Calculated properties

| Formula | Symmetry | System | Functional | Remark | Result |
|---|---|---|---|---|---|
| AlInMnNi | P4/mmm | (001) biaxial strain, ε_∥ = +3%, ε_⊥ = 0 | DFT (r2SCAN) | - | net spin moment 0.83 μB/atom |
| Ga7AlAs8 | P3m1 | - | DFT (PBEsol) | - | crystal density 5.090 g/cc; nearest-neighbor distance averaged over all atoms 2.450 Å; unit-cell parameter a 3.994 Å; unit-cell parameter c 26.32 Å; mean As-site bond distance (CN = 4) 2.453 Å |
| Nb2WMoS8 | Cm | - | r²SCAN+rVV10 | doubtful: it includes the strain energy of another functional's geometry | formation energy from the elements -1.13 eV atom⁻¹ |
| CsRbBa2Cl6 | P4/mmm | - | DFT (PBEsol) | doubtful | directional harmonic mean hole mass ⟨1/m_h*⟩⁻¹ 2.792 m0 |